Calculated properties

Zr2IrZn (No. 11) was studied in r2SCAN, where its volume equals 18.7 Å³ per atom. NaLiMn(CO3)(PO4) (No. 4) was studied in r2SCAN+U, where its electron density of states mass equals 3.0 m_e, its effective density of conduction states at 300 K equals 1.3e+20 per cm³, its distance to the next conduction band of its spin equals 0.24 eV, its distance to the conduction bottom of the other spin equals 2.33 eV, its hole mass equals 7.6 m_e and its hole density of states mass equals 8.2 m_e.